DFT results

Calculations on HfNbO₄ (space group P2₁/c) with PBE (remark: doubtful) yield a near-Fermi-level density of states (DOS, window half-width ≈ 0.4 eV) of 0.514 states/eV per atom.
Calculations on Nb₄RuAlC₂ (space group P3̄m1) with PBEsol yield a near-Fermi-level density of states (DOS, window half-width ≈ 0.4 eV) of 0.502 states/eV per atom.
Calculations on Ti₂TaNbSi₈ (space group Cm) (uniaxial strain ε = +1% along [001]) with r2SCAN+rVV10 yield a near-Fermi-level density of states (DOS, window half-width ≈ 0.4 eV) of 0.372 states/eV per atom.
Calculations on Y₂Ru₂GeSi (space group Pmn2₁) with PBE yield a near-Fermi-level density of states (DOS, window half-width ≈ 0.4 eV) of 0.680 states/eV per atom.
Calculations on GaB5N4P2 (space group P3m1) with GFN1-xTB (tight binding) yield a near-Fermi-level density of states (DOS, window half-width ≈ 0.4 eV) of 0.367 states/eV per atom.
Calculations on AgAl₅ (space group Pmmn) (at 1.5 GPa) with PBEsol yield a near-Fermi-level density of states (DOS, window half-width ≈ 0.4 eV) of 0.396 states/eV per atom.
With LAK, we obtain for Mg2Ni (space group C2/m) (at 20 GPa) a near-Fermi-level density of states (DOS, window half-width ≈ 0.4 eV) of 0.337 states/eV per atom.
Calculations on Ta3W3C5 (space group Cm) with r²SCAN yield a near-Fermi-level density of states (DOS, window half-width ≈ 0.4 eV) of 0.358 states/eV per atom.
Calculations on Sn3C5Si4 (space group P3m1) with LDA yield a near-Fermi-level density of states (DOS, window half-width ≈ 0.4 eV) of 0.277 states/eV per atom.
With PBEsol, we obtain for GaWN₂ (space group P6₃/mmc) a near-Fermi-level density of states (DOS, window half-width ≈ 0.4 eV) of 0.352 states/eV per atom.
Calculations on TaPtSe₄ (space group C2/c) (uniaxially strained by +1.5% along [010], zero transverse strain) with PBE+D3(BJ) yield a near-Fermi-level density of states (DOS, window half-width ≈ 0.4 eV) of 0.503 states/eV per atom, an E(ε) − E(0) of 1.803 meV/atom and a uniaxial tensile stress (negative in compression) of 1.971 GPa.
With LDA, we obtain for Be₁₂V (space group I4/mmm) (+1% biaxial strain parallel to (001), zero out-of-plane strain) a near-Fermi-level density of states (DOS, window half-width ≈ 0.4 eV) of 0.246 states/eV per atom and a max. atomic spin moment ms of 0.001 Bohr magnetons.
Calculations on HfNi₃ (space group R3̄m) with LDA yield a near-Fermi-level density of states (DOS, window half-width ≈ 0.4 eV) of 0.263 states/eV per atom.
Calculations on Pd₄S₅F₃ (space group Imm2) (at 12 GPa) with PBEsol yield a near-Fermi-level density of states (DOS, window half-width ≈ 0.4 eV) of 0.575 states/eV per atom.
Calculations on Ti2CN (space group Cmmm) with PBE yield a near-Fermi-level density of states (DOS, window half-width ≈ 0.4 eV) of 0.312 states/eV per atom and a ΔE vs. Cm order of -0.146 meV/atom.
With LDA, we obtain for Cu₈SbAs₃ (space group Amm2) (ε_biax = +1% in the (010) plane) a near-Fermi-level density of states (DOS, window half-width ≈ 0.4 eV) of 0.320 states/eV per atom.